DFT results

the surface reaction SiBrCl2* → SiBrCl* + Cl* over ZrSi2(021), Si-terminated, axes c < a < b was studied in rev-vdW-DF2 (remark: not checked against measurements), where its reaction energy (each species adsorbed separately) equals -0.70 eV.